Computed values

r2SCAN predicts that Ca₂(O₂)F₂ (#164) has a formation energy of -3.11 eV per atom.
r2SCAN gives TaMoS₄ (#6) a formation energy of -1.08 eV per atom.
PBEsol predicts that Ir2GaGe (Fm-3m) has a formation energy of -0.17 eV per atom.
r2SCAN+rVV10 gives CsPdTlSb2 (Cmcm) a formation energy of -0.39 eV per atom.
HSE06 gives LaBiAl₂O₆ (#146) a formation energy of -2.75 eV per atom.
r2SCAN+rVV10 gives PtI3 (C2/c) a formation energy of -0.18 eV per atom. When Pt2I6 (phase not stated) is measured, the formation enthalpy is -168 kJ/mol.
r2SCAN gives Na3VO4 (I-42m) a formation energy of -2.29 eV per atom. When Na3VO4 (phase not stated) is measured, the formation enthalpy is -1768 kJ/mol (298 K).
r2SCAN gives Li₂CoRhS₄ (#10) a formation energy of -0.93 eV per atom.
r2SCAN+rVV10 predicts that K₂MgSnSe₄ (#121) has a formation energy of -1.18 eV per atom.
r2SCAN+rVV10 gives Sn₂BrF₃ (#164) a formation energy of -2.03 eV per atom.
optB86b-vdW gives NbS₂Cl₂ (#12) a formation energy of -1.20 eV per atom.
r2SCAN gives RaUV2N6 (P4/mmm) a formation energy of -1.21 eV per atom.